Calculated properties

Task: estimate the ωB97M-V//r2SCAN+rVV10 result for the reaction SiCl2(g) + Cl* → SiCl3* (insertion in a surface bond) at a surface Si atom on Cl-covered Si(001)-2×1, strained by −3.0% in its plane (lateral cell area of 2.22 nm²) (remark: not checked against measurements).
Answer: adsorption energy before reaction (negative if bound) -0.32 eV and reaction energy (from the separated reactants to the product) -1.26 eV

Task: estimate the HSE06-D3(BJ)//r2SCAN+rVV10 with a CCSD(T) cluster correction result for the etch step (*O)3SiF + SF4(g) → (*O)2SiF2 + *OSF3 (SF4 breaking the Si-O back bond) on amorphous SiO<sub>2</sub> surface with a coverage of 4.1 OH/nm² (central Si with r(Si–F) = 1.58 Å and r(Si–O) = 1.60, 1.61, 1.63 Å before reaction, scissile bond 1.60 Å, A<sub>cell</sub> = 1.45 nm²) (remark: not checked against measurements; one patch of a glass that a learned potential made; one site of one small amorphous model; the reference surface relaxed to a lower form; the surface is metastable, as it has a lower form).
Answer: adsorption energy before reaction (negative if bound) -0.51 eV and reaction energy (from the separated reactants to the product) 0.28 eV

Q: What does rev-vdW-DF2//r2SCAN+rVV10 give for the etch step F2(g) → F (on a further Si) + F (on its neighbour Ge and a further Si), with the surface's Ge-Si parted (the first reaction of F2 near the Ge-Ge back bond of (*Ge)GeF3; once the site has reacted with 2 F2) on Si<sub>0.5</sub>Ge<sub>0.5</sub>(100)-(2×1) slab with every dimer atom bonded to a single F (A = 1.22 nm² per surface cell) (remark: not checked against measurements; one random arrangement of the alloy)?
A: The adsorption energy before reaction (negative if bound) is -0.09 eV and the reaction energy (from the separated reactants to the product) is -5.65 eV.